Simulation summary

crystal & symmetry & method & V$_{MLIP}$ (MLIP-relaxed geometry, not DFT-relaxed) [Å3/atom] & E$_f$ (MLIP energy and geometry, not DFT-relaxed) [eV per atom] & ΔE$_{MLIP}$ vs. competing phases (MLIP-relaxed, not DFT-relaxed) [meV per atom] \\
\hline
RhGeTe & P21/c & a learned potential, on a structure that the potential relaxed and DFT didn't & 19.55 & -0.558 & 8 \\